At the r²SCAN+rVV10 level, La<sub>6</sub>P<sub>3</sub>TeSe<sub>2</sub> (C2/m, no. 12) shows a C<sub>abs</sub>/V of a small sphere in water (400–700 nm) of 8.0 μm²/μm³ and a C<sub>abs</sub>/V of a small sphere in water (700–1350 nm) of 21 μm²/μm³.

According to r²SCAN, Fe3Si (Pm-3n) has a C<sub>abs</sub>/V of a small sphere in water (400–700 nm) of 13 μm²/μm³ and a C<sub>abs</sub>/V of a small sphere in water (700–1350 nm) of 5.3 μm²/μm³.

At the r²SCAN+rVV10 level, Y2ScSb3 (C2/m) shows a C<sub>abs</sub>/V of a small sphere in water (400–700 nm) of 13 μm²/μm³ and a C<sub>abs</sub>/V of a small sphere in water (700–1350 nm) of 4.5 μm²/μm³.

At the r²SCAN level, Sr<sub>2</sub>AgSn<sub>8</sub> intermetallic (P4/mmm, no. 123) shows a C<sub>abs</sub>/V of a small sphere in water (400–700 nm) of 13 μm²/μm³ and a C<sub>abs</sub>/V of a small sphere in water (700–1350 nm) of 1.9 μm²/μm³.

According to r²SCAN, Sc<sub>2</sub>VB<sub>6</sub> (scandium vanadium boride) (P6/mmm, no. 191) has a C<sub>abs</sub>/V of a small sphere in water (400–700 nm) of 16 μm²/μm³ and a C<sub>abs</sub>/V of a small sphere in water (700–1350 nm) of 5.3 μm²/μm³.

At the r²SCAN level, LaPdAl<sub>4</sub>Ge<sub>2</sub> (lanthanum palladium aluminum germanide) (R-3m, no. 166) shows a C<sub>abs</sub>/V of a small sphere in water (400–700 nm) of 13 μm²/μm³ and a C<sub>abs</sub>/V of a small sphere in water (700–1350 nm) of 5.1 μm²/μm³.

At the r²SCAN level, CuMnS<sub>2</sub> (copper manganese sulfide) (I-42d, no. 122) shows a C<sub>abs</sub>/V of a small sphere in water (400–700 nm) of 7.7 μm²/μm³ and a C<sub>abs</sub>/V of a small sphere in water (700–1350 nm) of 30 μm²/μm³.

According to r²SCAN, CoNiSn<sub>6</sub> intermetallic (C2/m, no. 12) has a C<sub>abs</sub>/V of a small sphere in water (400–700 nm) of 12 μm²/μm³ and a C<sub>abs</sub>/V of a small sphere in water (700–1350 nm) of 3.2 μm²/μm³.

According to r²SCAN, PdCu<sub>2</sub>Al<sub>4</sub> intermetallic (I4/mmm, no. 139) has a C<sub>abs</sub>/V of a small sphere in water (400–700 nm) of 12 μm²/μm³ and a C<sub>abs</sub>/V of a small sphere in water (700–1350 nm) of 6.1 μm²/μm³.

At the r²SCAN level, Cu<sub>3</sub>SiSe<sub>4</sub> (I-42m, no. 121) shows a C<sub>abs</sub>/V of a small sphere in water (400–700 nm) of 4.4 μm²/μm³ and a C<sub>abs</sub>/V of a small sphere in water (700–1350 nm) of 17 μm²/μm³.

At the r²SCAN+rVV10 level, AgAu<sub>2</sub>Te<sub>4</sub> (silver gold telluride) (I4<sub>1</sub>/a, no. 88) shows a C<sub>abs</sub>/V of a small sphere in water (400–700 nm) of 18 μm²/μm³ and a C<sub>abs</sub>/V of a small sphere in water (700–1350 nm) of 4.9 μm²/μm³.

According to r²SCAN, Sr2Cu3GaAl4 (P-4m2) has a C<sub>abs</sub>/V of a small sphere in water (400–700 nm) of 23 μm²/μm³ and a C<sub>abs</sub>/V of a small sphere in water (700–1350 nm) of 5.5 μm²/μm³.

At the r²SCAN level, ZrRh<sub>6</sub>Ge<sub>4</sub> (zirconium rhodium germanide) (P-6m2, no. 187) shows a C<sub>abs</sub>/V of a small sphere in water (400–700 nm) of 13 μm²/μm³ and a C<sub>abs</sub>/V of a small sphere in water (700–1350 nm) of 4.6 μm²/μm³.

At the r²SCAN level, BaIr<sub>2</sub>P<sub>2</sub> (barium iridium phosphide) (I4/mmm, no. 139) shows a C<sub>abs</sub>/V of a small sphere in water (400–700 nm) of 15 μm²/μm³ and a C<sub>abs</sub>/V of a small sphere in water (700–1350 nm) of 9.3 μm²/μm³.

According to r²SCAN, NbFe<sub>4</sub>Ir intermetallic (F-43m, no. 216) has a C<sub>abs</sub>/V of a small sphere in water (400–700 nm) of 11 μm²/μm³ and a C<sub>abs</sub>/V of a small sphere in water (700–1350 nm) of 3.7 μm²/μm³.

According to r²SCAN, ZrIr2 (Fd-3m) has a C<sub>abs</sub>/V of a small sphere in water (400–700 nm) of 8.9 μm²/μm³ and a C<sub>abs</sub>/V of a small sphere in water (700–1350 nm) of 2.9 μm²/μm³.

According to r²SCAN, BaSrPd<sub>4</sub>In<sub>2</sub> intermetallic (P-6m2, no. 187) has a C<sub>abs</sub>/V of a small sphere in water (400–700 nm) of 31 μm²/μm³ and a C<sub>abs</sub>/V of a small sphere in water (700–1350 nm) of 7.3 μm²/μm³.

At the r²SCAN level, LaCu<sub>2</sub>Ga intermetallic (R-3m, no. 166) shows a C<sub>abs</sub>/V of a small sphere in water (400–700 nm) of 25 μm²/μm³ and a C<sub>abs</sub>/V of a small sphere in water (700–1350 nm) of 5.2 μm²/μm³.

According to r²SCAN, BaLaMg2 (Pmm2) has a C<sub>abs</sub>/V of a small sphere in water (400–700 nm) of 26 μm²/μm³ and a C<sub>abs</sub>/V of a small sphere in water (700–1350 nm) of 6.5 μm²/μm³.

According to r²SCAN, Ag<sub>8</sub>Te<sub>2</sub>S (C2/m, no. 12) has a C<sub>abs</sub>/V of a small sphere in water (400–700 nm) of 14 μm²/μm³ and a C<sub>abs</sub>/V of a small sphere in water (700–1350 nm) of 8.5 μm²/μm³.

At the r²SCAN level, Ba2Pd4Si3 (Cmce) shows a C<sub>abs</sub>/V of a small sphere in water (400–700 nm) of 21 μm²/μm³ and a C<sub>abs</sub>/V of a small sphere in water (700–1350 nm) of 6.4 μm²/μm³.

At the r²SCAN level, Pt<sub>12</sub>Al<sub>3</sub>Sb (platinum aluminum antimonide) (P4/mmm, no. 123) shows a C<sub>abs</sub>/V of a small sphere in water (400–700 nm) of 8.9 μm²/μm³ and a C<sub>abs</sub>/V of a small sphere in water (700–1350 nm) of 2.3 μm²/μm³.

According to r²SCAN, L12 erbium trialuminide has a C<sub>abs</sub>/V of a small sphere in water (400–700 nm) of 8.8 μm²/μm³ and a C<sub>abs</sub>/V of a small sphere in water (700–1350 nm) of 5.4 μm²/μm³.

According to r²SCAN, Zr2Pd5Pt5 (C2/m) has a C<sub>abs</sub>/V of a small sphere in water (400–700 nm) of 11 μm²/μm³ and a C<sub>abs</sub>/V of a small sphere in water (700–1350 nm) of 3.8 μm²/μm³.

According to r²SCAN, Ba<sub>2</sub>MgAg<sub>4</sub>Ga<sub>3</sub> intermetallic (P-4m2, no. 115) has a C<sub>abs</sub>/V of a small sphere in water (400–700 nm) of 29 μm²/μm³ and a C<sub>abs</sub>/V of a small sphere in water (700–1350 nm) of 5.1 μm²/μm³.

According to r²SCAN, Ba2Zn4Ga (P21/m) has a C<sub>abs</sub>/V of a small sphere in water (400–700 nm) of 19 μm²/μm³ and a C<sub>abs</sub>/V of a small sphere in water (700–1350 nm) of 5.6 μm²/μm³.

At the r²SCAN level, Sc<sub>3</sub>CSb (Cmcm, no. 63) shows a C<sub>abs</sub>/V of a small sphere in water (400–700 nm) of 14 μm²/μm³ and a C<sub>abs</sub>/V of a small sphere in water (700–1350 nm) of 7.5 μm²/μm³.

At the r²SCAN level, Ba<sub>2</sub>Ag<sub>3</sub>Zn<sub>4</sub>Al intermetallic (P-4m2, no. 115) shows a C<sub>abs</sub>/V of a small sphere in water (400–700 nm) of 24 μm²/μm³ and a C<sub>abs</sub>/V of a small sphere in water (700–1350 nm) of 4.0 μm²/μm³.

At the r²SCAN level, CaRh<sub>4</sub>In<sub>6</sub> intermetallic (I-42m, no. 121) shows a C<sub>abs</sub>/V of a small sphere in water (400–700 nm) of 22 μm²/μm³ and a C<sub>abs</sub>/V of a small sphere in water (700–1350 nm) of 5.9 μm²/μm³.

According to r²SCAN, Fe3Rh4 (I4/mmm) has a C<sub>abs</sub>/V of a small sphere in water (400–700 nm) of 12 μm²/μm³ and a C<sub>abs</sub>/V of a small sphere in water (700–1350 nm) of 3.3 μm²/μm³.

At the r²SCAN level, SrMg<sub>5</sub>In<sub>7</sub> intermetallic (Imm2, no. 44) shows a C<sub>abs</sub>/V of a small sphere in water (400–700 nm) of 8.2 μm²/μm³ and a C<sub>abs</sub>/V of a small sphere in water (700–1350 nm) of 2.6 μm²/μm³.

At the r²SCAN level, Y<sub>2</sub>GaSe (yttrium gallium selenide) (R-3m, no. 166) shows a C<sub>abs</sub>/V of a small sphere in water (400–700 nm) of 25 μm²/μm³ and a C<sub>abs</sub>/V of a small sphere in water (700–1350 nm) of 6.9 μm²/μm³.